First-principles data

GaSCl [P21/m] by RPA@r2SCAN -> E_form -1.09 eV per atom